DFT results

## Tl2AsF5 in Cmcm
r²SCAN+rVV10 results
electron effective mass mn* (density of states): 0.73 m_0
effective density of states in the conduction band at room temperature: 1.6e+19 cm⁻³
CB1–CB2 separation: 0.20 eV
effective mass of holes: 2.5 m_0
m*_DOS,h: 2.7 m_0
effective valence band density of states (300 K): 1.1e+20 cm⁻³